{"compound": "alpha-cristobalite SiO2 (101) surface carrying 4.9 × 10¹⁴ single silanols/cm²", "system": "band of the Hf-O stretch of O bonded to Hf and Zn (mixed with the motion of the slab's own bonds; one mode per cell) at the reacting site after the step Hf-O-H* + ZnEt2 → Hf-O-ZnEt* + C2H6 (earlier: HfCl4 binds at O-H and loses Cl as HCl, then H2O replaces the grafted group's Cl with OH, releasing HCl (three times)), 1.6 nm² cell", "method": "rev-vdW-DF2", "remark": "such values missed their lab check in r2SCAN+rVV10; the product may have lower forms; less sure, as it couples to atoms that were held", "harmonic frequency ω [cm⁻¹]": 651}
{"compound": "otherwise hydrogen-terminated Si(110) surface", "system": "band of the Si-H stretch of SiH bonded to Ge and two Si (one mode per cell) at the reacting site after the step GeH4(g) → GeH3* + H* (at two bonded surface atoms (bare Ge and bare Ge)), 1.3 nm² cell", "method": "GGA-PBEsol", "remark": "the product may have lower forms", "harmonic frequency ω [cm⁻¹]": 2083}